| Crystal | Space group | System | Functional | Result |
|---|---|---|---|---|
| TiInO3 | No. 2 | random solid solution | r2SCAN+U | average Ti–O bond length 2.10 Å; average In–O bond length 2.18 Å |
| Sr2V0.375Ti0.625O4 | No. 139 | random solid solution | r2SCAN+U | average V–O bond length 1.93 Å; average Ti–O bond length 1.96 Å |
| Pb0.622Mg0.378Se | No. 225 | random solid solution | r2SCAN+rVV10 | average Pb–Se bond length 3.04 Å; average Mg–Se bond length 2.84 Å |
| Bi1.25Ir0.75Te3 | No. 166 | random solid solution | r2SCAN+rVV10 | average Bi–Te bond length 3.15 Å; average Ir–Te bond length 2.72 Å |